Computed values

Formula; Symmetry; System; Theory; Result
ScHf2ZrN4; P2/m; -; r2SCAN; "lattice parameter along the a axis 5.551 Å; unit-cell edge length b 3.201 Å; c-axis lattice parameter 5.556 Å"
Pd6NiAg; P4/mmm; neutral Ag-on-Pd antisite (next to 4 Ag and 8 Pd), 32-atom cell; PBEsol; "average displacement of first-nearest-neighbor atoms away from the defect site 0.011 Å; largest displacement of a host atom 0.016 Å"